First-principles data

- (1 1 0) NbRu2Al surface (space group P4/mmm, no. 123), 8.8 Å thin film: PBE surface energy 2.22 J/m2
- InGaAlP3 (space group Imm2), (010) surface, 5.9 Å film: PET-OMat-S (machine-learned potential) surface energy 0.77 J/m2
- (1 1 0) LaNiSi surface (space group I41md, no. 109), 4.4 Å thin film: PBEsol (remark: doubtful: it includes the strain energy of another functional's geometry) surface energy 1.33 J/m2
- (11-20) In3NPSb surface (space group P3m1, no. 156), 8.1 Å thin film: PET-OMAD-S (machine-learned potential) surface energy 0.30 J/m2